compound	system	method	remark	common logarithm of the net per-site reaction rate in s⁻¹ at 150 °C, competition from other reactions ignored	common logarithm of the net per-site reaction rate in s⁻¹ at 250 °C, competition from other reactions ignored	common logarithm of the net per-site reaction rate in s⁻¹ at 350 °C, competition from other reactions ignored	common logarithm of the net per-site reaction rate in s⁻¹ at 450 °C, competition from other reactions ignored
F-terminated amorphous HfO2 (6.7 F nm⁻²)	reaction MoO2Cl2 → MoO2Cl* + Cl* (with one of the surface's O pulled off it and onto the Mo in the product's settled form), 1.19 nm² slab cell, gas phase at 10 Pa	transition-state theory on rev-vdW-DF2//r2SCAN+rVV10	this method missed its lab check on sticking probabilities; includes a rearrangement of the surface; one patch of a glass that a learned potential made; the product can fall back, so it assumes a further step that takes 1 s; the slab has a lower form	3.8	0.8	-1.4	-3.0